Calculated properties

Sn4PbSe5 (space group #139), -1.6% biaxial strain in the (001) plane by LAK => strain energy 5.826 meV per atom, average in-plane normal stress (+ tensile, − compressive) -1.984 GPa
Ti2Zr3HfN6 (space group #38), -3% biaxial strain in the (001) plane by DFT (PBEsol) => strain energy 45.38 meV per atom, average in-plane normal stress (+ tensile, − compressive) -23.64 GPa
ordered In0.75Ga0.25N (space group #6), +1.2% shear strain between [010] and [100] by r2SCAN meta-GGA => strain energy 0.376 meV per atom, shear stress τ 0.685 GPa
NbTaK2O6 (space group #160), +2.25% biaxial strain in the (0001) plane, other dimensions held by DFT (PBE) => strain energy 10.85 meV per atom, average in-plane normal stress (+ tensile, − compressive) 5.742 GPa
BN (boron nitride), 2D form, +1% biaxial strain in its plane by GFN1-xTB (tight binding) => strain energy 6.041 meV per atom, average in-plane stress (tensile positive) 3.479 N/m
ordered Ge0.75Si0.25O2 (space group #12), -1.6% uniaxial strain along [100] by PET-OMAD-S (machine-learned potential) => strain energy 1.555 meV per atom, uniaxial stress (tension positive) -3.545 GPa
ZrTi6N7 (space group R-3m), +1.5% uniaxial strain along [1-100] by GFN1-xTB (tight binding) => strain energy 2.222 meV per atom, uniaxial stress (tension positive) 4.515 GPa
Al7Mo6 (space group #166), +0.8% uniaxial strain along [11-20] by SevenNet-0 (machine-learned potential) => strain energy -1.006 meV per atom, uniaxial stress (tension positive) 0.171 GPa
Sn2SiGe3 (space group Imm2), +1% biaxial strain in the (001) plane, other dimensions held by GFN1-xTB (tight binding) => strain energy 2.534 meV per atom, average in-plane normal stress (+ tensile, − compressive) 1.471 GPa
SnGe3O8 (space group C2/m), -1% biaxial strain in the (001) plane by rigid-ion Morse (force field) => strain energy 2.992 meV per atom, average in-plane normal stress (+ tensile, − compressive) -4.829 GPa
Bi2Se3 (bismuth(III) selenide) (space group #62), -1% biaxial strain in the (100) plane by CHGNet 0.3.0+D3(BJ) (machine-learned potential) => strain energy 0.484 meV per atom, average in-plane normal stress (+ tensile, − compressive) -0.281 GPa
ordered WGe0.6Si1.4 (space group #42), +2.25% biaxial strain in the (001) plane, other dimensions held by MACE-MPA-0 (machine-learned potential) => strain energy 26.16 meV per atom, average in-plane normal stress (+ tensile, − compressive) 12.44 GPa
BAlSb2 (space group P-4m2), +2.4% uniaxial strain along [110] by MACE-MPA-0 (machine-learned potential) => strain energy 1.788 meV per atom, uniaxial stress (tension positive) 1.035 GPa
CuNiIrRu (space group #25), -1% uniaxial strain along [100] by PET-OMat-S (machine-learned potential) => strain energy 1.374 meV per atom, uniaxial stress (tension positive) -3.466 GPa
BaSiO3 (space group Amm2), +1% biaxial strain in the (001) plane by MACE-MPA-0 (machine-learned potential) => strain energy 2.018 meV per atom, average in-plane normal stress (+ tensile, − compressive) 2.284 GPa
tetragonal zirconium dioxide, +1.5% biaxial strain in the (001) plane by DFT (PBE) => strain energy 7.945 meV per atom, average in-plane normal stress (+ tensile, − compressive) 7.521 GPa